{"formula": "HfO2", "sg": "Pca21", "case": "Pb substituting for Hf, 12.5% Pb", "lab value": "undoped HfO2 (phase not stated): band gap 5.9 eV", "xc": "DD-r2SCANH", "calculated widest band gap in the vicinity of the Fermi level [eV]": 4.544, "calculated HOMO-LUMO energy gap ΔE_HL [eV]": 4.544}
{"formula": "MgCu2O3", "sg": "Pmmn", "case": "C substituting for O (4-fold site), 1 in 24", "xc": "HSE06", "substitutional energy [eV]": 6.13}
{"formula": "GaAl6Sb7", "sg": "R3m", "case": "neutral Sb vacancy (site 6 of 7), 42-atom cell", "xc": "r²SCAN", "average nearest-neighbor outward relaxation at the defect site [Å]": -0.341, "largest displacement magnitude among host-lattice atoms [Å]": 0.655}
{"formula": "MgSc2SnO6(10-10) surface", "sg": "P-3m1", "case": "11.6 Å film", "xc": "r²SCAN", "EA [eV]": 3.57}
{"formula": "CeSi2(110) surface", "sg": "I4_1/amd", "case": "10.0 Å film", "xc": "optB86b-vdW", "remark": "doubtful: the average over energy may be far from the value at the Fermi level itself, and can even change the other way", "density of states within about 0.2 eV of the Fermi energy [states/eV per atom]": 2.169}
{"formula": "LaRu2GeSi(100) surface", "sg": "I4mm", "case": "6.3 Å film", "xc": "HSE12", "remark": "doubtful: it includes the strain energy of another functional's geometry", "surface energy per unit area [J/m2]": 2.18}
{"formula": "L21 Rh2NiSn", "xc": "HSE12", "density of states within about 0.2 eV of the Fermi energy [states/eV per atom]": 0.754, "spin polarization ratio near the Fermi energy [%]": -84.81, "maximum local spin moment [μB]": 1.235}
{"formula": "H2ZnSO5", "sg": "C2/c", "case": "neutral Zn vacancy, 36-atom cell", "xc": "N12-SX", "calculated widest band gap in the vicinity of the Fermi level [eV]": 5.993, "calculated HOMO-LUMO energy gap ΔE_HL [eV]": 0.000, "net μ_spin per cell [μB]": 2, "maximum local spin moment [μB]": 0.335}
{"formula": "CeScSi", "sg": "I4/mmm", "case": "(001) surface, 7.8 Å film", "xc": "WC", "calculated E_gap [eV]": 0.00}
{"formula": "PbSbO2I", "sg": "Cmcm", "xc": "r²SCAN", "bulk elastic modulus [GPa]": 47}
{"formula": "MgTe", "sg": "R3m", "case": "As on the Te site (site 1 of 3), 1 in 21", "lab value": "undoped MgTe (phase not stated): band gap 3.49 eV", "xc": "r2SCAN+D3(BJ)", "calculated widest band gap in the vicinity of the Fermi level [eV]": 2.360, "calculated HOMO-LUMO energy gap ΔE_HL [eV]": 0.436}
{"formula": "Ti2TaNb8(110) surface", "sg": "C2/m", "case": "8.6 Å film", "xc": "r²SCAN", "average nearest-neighbor distance [Å]": 2.688, "film thickness (nucleus to nucleus) [Å]": 7.784, "shortest nearest-neighbor distance [Å]": 2.526}